Calculated properties

Calculations on P2Se2S in C2 with r2SCAN+rVV10 yield a D_calc of 3.30 g/cm3, a decomposition energy (negative if stable) of 21 meV atom⁻¹ and a cohesive energy E_c of 3.21 eV per atom.
With DFT (r2SCAN), we obtain for CuScIn2Cl6 in Fm-3m a D_calc of 3.70 g/cm3, a decomposition energy (negative if stable) of 100 meV atom⁻¹ and a cohesive energy E_c of 3.51 eV per atom.
Calculations on LiB3 in P4/mbm with DFT (r2SCAN) yield a D_calc of 1.78 g/cm3, a decomposition energy (negative if stable) of -80 meV atom⁻¹, a cohesive energy E_c of 5.31 eV per atom and a density of states at the Fermi level of 0.01 per eV per atom.
With DFT (r2SCAN), we obtain for NaPtH2 in P4/mmm a D_calc of 8.21 g/cm3, a decomposition energy (negative if stable) of 101 meV atom⁻¹, a cohesive energy E_c of 3.19 eV per atom and a density of states at the Fermi level of 0.11 per eV per atom.
Calculations on ZnP2S3 in P-1 with r2SCAN+rVV10 yield a D_calc of 2.87 g/cm3, a decomposition energy (negative if stable) of 27 meV atom⁻¹ and a cohesive energy E_c of 3.42 eV per atom.
With DFT (r2SCAN), we obtain for Rb2Se2O5 in P1 a D_calc of 3.57 g/cm3, a decomposition energy (negative if stable) of -10 meV atom⁻¹ and a cohesive energy E_c of 3.64 eV per atom.
Calculations on Cs2BeTiO4 in F-43m with DFT (r2SCAN) yield a D_calc of 4.92 g/cm3 and a cohesive energy E_c of 5.32 eV per atom.
Calculations on rock-salt CaTe in Fm-3m with r2SCAN+rVV10 yield a D_calc of 4.35 g/cm3, a decomposition energy (negative if stable) of -998 meV atom⁻¹ and a cohesive energy E_c of 4.29 eV per atom. In experiments on CaTe (Fm-3m), the density is 4.33 g/cm³ (B1) and the cohesive energy is 662 kJ/mol (heats of formation).
With r2SCAN+U, we obtain for NiMnF6 in R-3 a D_calc of 4.12 g/cm3 and a decomposition energy (negative if stable) of -85 meV atom⁻¹.
With r2SCAN+rVV10, we obtain for ScRuSi in P-62m a D_calc of 6.32 g/cm3, a cohesive energy E_c of 6.22 eV per atom and a density of states at the Fermi level of 0.21 per eV per atom.
With DFT (r2SCAN), we obtain for BaBiS2I in P212121 a D_calc of 5.30 g/cm3, a decomposition energy (negative if stable) of 55 meV atom⁻¹ and a cohesive energy E_c of 3.61 eV per atom.
Calculations on CuMgF5 in C2/c with DFT (r2SCAN) yield a D_calc of 3.50 g/cm3, a decomposition energy (negative if stable) of 107 meV atom⁻¹ and a cohesive energy E_c of 3.91 eV per atom.